{"compound": "Ga2AlNP2", "space_group": "Imm2", "method": "PBEsol", "hole mass (harmonic mean over directions) [m_e]": 0.212}
{"compound": "Mo4S3Te5", "space_group": "Cm", "system": "-1.2% uniaxial strain along [010]", "method": "optB88-vdW", "hole mass (harmonic mean over directions) [m_e]": 1.346}
{"compound": "BiSbAs2O10", "space_group": "P-1", "system": "+2% biaxial strain in the (100) plane", "method": "WC", "remark": "doubtful", "hole mass (harmonic mean over directions) [m_e]": 3.038}
{"compound": "Li2CdZnF6", "space_group": "R3", "method": "PBEsol", "remark": "doubtful", "hole mass (harmonic mean over directions) [m_e]": 3.303}
{"compound": "Cd2HgF6", "space_group": "P-3m1", "system": "-3% biaxial strain in the (0001) plane", "method": "PBEsol", "hole mass (harmonic mean over directions) [m_e]": 2.639, "energy relative to the unstrained cell [meV/atom]": 7.362, "mean in-plane stress, positive in tension [GPa]": -2.661}
{"compound": "Cu2ScAlO4", "space_group": "C2/m", "method": "PBE", "remark": "doubtful", "hole mass (harmonic mean over directions) [m_e]": 1.208}
{"compound": "NiO", "space_group": "R-3m", "system": "+2.4% uniaxial strain along [0001]", "method": "PBEsol", "remark": "doubtful", "hole mass (harmonic mean over directions) [m_e]": 0.915, "observed": "unstrained NiO (rocksalt, Fm-3m): hole mass 6 m_e"}
{"compound": "In2GaAlO6", "space_group": "P-6m2", "method": "PBEsol", "hole mass (harmonic mean over directions) [m_e]": 1.696, "shear modulus (Hill average) [GPa]": 79.80, "Young's modulus (Hill average) [GPa]": 209.1, "elastic constant C11 [GPa]": 274.4, "elastic constant C12 [GPa]": 144.7}
{"compound": "Ga6PAs5", "space_group": "Cm", "method": "PBEsol", "hole mass (harmonic mean over directions) [m_e]": 0.093}
{"compound": "CdI2", "system": "nanosheet", "method": "r2SCAN", "remark": "doubtful", "hole mass (harmonic mean over directions) [m_e]": 0.650}
{"compound": "HfTi3O8", "space_group": "Pmmm", "method": "r2SCAN", "hole mass (harmonic mean over directions) [m_e]": 2.173}
{"compound": "Al6P5As", "space_group": "Cm", "method": "WC", "hole mass (harmonic mean over directions) [m_e]": 0.294}
{"compound": "TaSbO5", "space_group": "Amm2", "method": "LDA", "hole mass (harmonic mean over directions) [m_e]": 1.966}
{"compound": "Sn2GeSi3N8", "space_group": "Pm", "method": "PBE", "remark": "doubtful", "hole mass (harmonic mean over directions) [m_e]": 1.607}
{"compound": "W3MoS8", "space_group": "P-6m2", "method": "PBE+D3(BJ)", "hole mass (harmonic mean over directions) [m_e]": 0.663}
{"compound": "AlAs", "space_group": "F-43m", "system": "on the lattice of AlP", "method": "r2SCAN", "hole mass (harmonic mean over directions) [m_e]": 0.294}